Simulation summary

Ga2SnSb in I-42d was studied in r2SCAN+rVV10, where its mean imaginary part of the interband dielectric function from 800 to 2500 nm equals 13.